Simulation summary

| formula | space group | method | result |
|---|---|---|---|
| PrSbO4 | P21/c | r²SCAN shifted to the HSE06 gap | static index of refraction (electronic only) 1.97; high-frequency relative permittivity 3.88; RI at 589 nm 2.01; static electronic birefringence 0.047; birefringence at 589 nm 0.048; Abbe number V_d 36 |
| silver chromium fluoride (AgCrF5) | C2/m | r²SCAN+U shifted to the HSE06 gap | static index of refraction (electronic only) 1.81; high-frequency relative permittivity 3.28; RI at 589 nm 2.17; static electronic birefringence 0.524; birefringence at 589 nm 1.203; photon energy at which the direct absorption coefficient reaches 1 μm⁻¹ 2.37 eV |
| rubidium strontium cadmium telluride (Rb2SrCd2Te4) | C2/m | r²SCAN+rVV10 shifted to the HSE06 gap | static index of refraction (electronic only) 2.37; high-frequency relative permittivity 5.59; RI at 589 nm 2.61; static electronic birefringence 0.063; birefringence at 589 nm 0.045; photon energy at which the direct absorption coefficient reaches 1 μm⁻¹ 2.30 eV |
| fergusonite HoNbO4 | - | r²SCAN shifted to the HSE06 gap | static index of refraction (electronic only) 2.10; high-frequency relative permittivity 4.42; RI at 589 nm 2.15; static electronic birefringence 0.112; birefringence at 589 nm 0.122; Abbe number V_d 37 |
| C17H12Cl2FeO | P-1 | r²SCAN+rVV10 shifted to the HSE06 gap | static index of refraction (electronic only) 1.85; high-frequency relative permittivity 3.43; RI at 589 nm 1.90; static electronic birefringence 0.212; birefringence at 589 nm 0.251; Abbe number V_d 21 |
| Cu2SO4 | C2/c | r²SCAN shifted to the HSE06 gap | static index of refraction (electronic only) 1.79; high-frequency relative permittivity 3.22; RI at 589 nm 1.83; static electronic birefringence 0.054; birefringence at 589 nm 0.069; Abbe number V_d 28 |
| CaEu(OH)2I2 | Cm | r²SCAN shifted to the HSE06 gap | static index of refraction (electronic only) 1.83; high-frequency relative permittivity 3.35; RI at 589 nm 1.88; static electronic birefringence 0.025; birefringence at 589 nm 0.027; Abbe number V_d 21 |
| Ba3La2Ti2Nb2O15 | P-3m1 | r²SCAN shifted to the HSE06 gap | static index of refraction (electronic only) 2.19; high-frequency relative permittivity 4.82; RI at 589 nm 2.26; static electronic birefringence 0.085; birefringence at 589 nm 0.094; Abbe number V_d 25 |
| US2O9 | P-1 | r²SCAN shifted to the HSE06 gap+SOC | static index of refraction (electronic only) 1.68; high-frequency relative permittivity 2.82; RI at 589 nm 1.70; static electronic birefringence 0.098; birefringence at 589 nm 0.095; Abbe number V_d 45 |
| Mg3GeTe4 | I-42m | r²SCAN+rVV10 shifted to the HSE06 gap | static index of refraction (electronic only) 2.59; high-frequency relative permittivity 6.73; RI at 589 nm 3.15; static electronic birefringence 0.044; birefringence at 589 nm 0.221; photon energy at which the direct absorption coefficient reaches 1 μm⁻¹ 2.22 eV |
| C14H26CdN2O12 | P-1 | r²SCAN+rVV10 shifted to the HSE06 gap | static index of refraction (electronic only) 1.67; high-frequency relative permittivity 2.80; RI at 589 nm 1.71; static electronic birefringence 0.331; birefringence at 589 nm 0.374; Abbe number V_d 25 |
| AsF3 | Pna2_1 | r²SCAN+rVV10 shifted to the HSE06 gap | static index of refraction (electronic only) 1.57; high-frequency relative permittivity 2.47; RI at 589 nm 1.59; static electronic birefringence 0.035; birefringence at 589 nm 0.040; Abbe number V_d 48 |
| Cs2LiScBi2 intermetallic | Ibam | r²SCAN+rVV10 shifted to the HSE06 gap | static index of refraction (electronic only) 2.71; high-frequency relative permittivity 7.34; RI at 589 nm 3.34; static electronic birefringence 0.266; birefringence at 589 nm 0.312; photon energy at which the direct absorption coefficient reaches 1 μm⁻¹ 1.74 eV |
| Ag2Bi2S3Cl2 | P-1 | r²SCAN shifted to the HSE06 gap+SOC | static index of refraction (electronic only) 2.69; high-frequency relative permittivity 7.21; RI at 589 nm 3.01; static electronic birefringence 0.218; birefringence at 589 nm 0.350; photon energy at which the direct absorption coefficient reaches 1 μm⁻¹ 2.34 eV |
| C12H17Cl3N2Pd | P-1 | r²SCAN+rVV10 shifted to the HSE06 gap | static index of refraction (electronic only) 1.81; high-frequency relative permittivity 3.26; RI at 589 nm 1.86; static electronic birefringence 0.233; birefringence at 589 nm 0.276; Abbe number V_d 20 |
| C12H10Cl2CuN2O5 | P-1 | r²SCAN+rVV10 shifted to the HSE06 gap | static index of refraction (electronic only) 1.84; high-frequency relative permittivity 3.37; RI at 589 nm 1.90; static electronic birefringence 0.441; birefringence at 589 nm 0.507; Abbe number V_d 18 |